When MgInSbTe in Pmn2_1 is calculated with DFT-r2SCAN, the shear modulus μ is 17 GPa and the Young's modulus is 45 GPa. We ran DFT-r2SCAN on CsLiMg2O3 in Ama2 and found that its shear modulus μ is 38 GPa and its Young's modulus is 97 GPa. When Ta10Te5Se14 in R3 is calculated with r2SCAN+rVV10, the shear modulus μ is 36 GPa and the Young's modulus is 87 GPa. When Hf7Hg2H in I4/mmm is calculated with DFT-r2SCAN, the shear modulus μ is 47 GPa and the Young's modulus is 123 GPa. We ran DFT-r2SCAN on FeNiSi4 in P4/mmm and found that its shear modulus μ is 72 GPa and its Young's modulus is 191 GPa. We ran DFT-r2SCAN on Zr32O9N27 in P31m and found that its shear modulus μ is 134 GPa and its Young's modulus is 333 GPa. When LiZn2GaO4 in Pmn2_1 is calculated with DFT-r2SCAN, the shear modulus μ is 46 GPa and the Young's modulus is 122 GPa. When Li2BiCu4O8 in I4/mmm is calculated with DFT-r2SCAN, the shear modulus μ is 41 GPa and the Young's modulus is 110 GPa. When NaAlTe2 in R3 is calculated with r2SCAN+rVV10, the shear modulus μ is 6 GPa and the Young's modulus is 17 GPa. We ran DFT-r2SCAN on NaLi3Mg4Sb4O16 in C2 and found that its shear modulus μ is 54 GPa and its Young's modulus is 140 GPa. When Li2MgSiTe3Se in Pc is calculated with DFT-r2SCAN, the shear modulus μ is 13 GPa and the Young's modulus is 33 GPa. We ran DFT-r2SCAN on LiSr2Mg2AlN4 in P21/c and found that its shear modulus μ is 74 GPa and its Young's modulus is 176 GPa. We ran DFT-r2SCAN on hafnium silicon selenide in P4/nmm and found that its shear modulus μ is 45 GPa and its Young's modulus is 105 GPa. When Y2Hf2N3 in C2/m is calculated with DFT-r2SCAN, the shear modulus μ is 113 GPa and the Young's modulus is 277 GPa. When NaTi4SiN3 in Cmcm is calculated with DFT-r2SCAN, the shear modulus μ is 50.7 GPa and the Young's modulus is 130 GPa. When Ca3ZrTi2N6 in Pmmn is calculated with DFT-r2SCAN, the shear modulus μ is 41 GPa and the Young's modulus is 110 GPa. We ran DFT-r2SCAN on NaBTeO5 in Pna2_1 and found that its shear modulus μ is 87 GPa and its Young's modulus is 208 GPa. When P2S7 in P-1 is calculated with r2SCAN+D4, the shear modulus μ is 8 GPa and the Young's modulus is 20 GPa. We ran DFT-r2SCAN on Er4WN4 in P4/nmm and found that its shear modulus μ is 140 GPa and its Young's modulus is 340 GPa. When Ba3PO2N2F in C2/c is calculated with DFT-r2SCAN, the shear modulus μ is 36 GPa and the Young's modulus is 92 GPa. When Nb2SiSe2 in P6_3/mmc is calculated with DFT-r2SCAN, the shear modulus μ is 17 GPa and the Young's modulus is 46 GPa. We ran DFT-r2SCAN on BiSc3Ge6Te12 in P-1 and found that its shear modulus μ is 24 GPa and its Young's modulus is 57 GPa. We ran DFT-r2SCAN on NaAgAl2F8 in P2_1/m and found that its shear modulus μ is 37 GPa and its Young's modulus is 93 GPa. We ran r2SCAN+rVV10 on Ga2AlN3 in Imm2 and found that its shear modulus μ is 118 GPa and its Young's modulus is 297 GPa.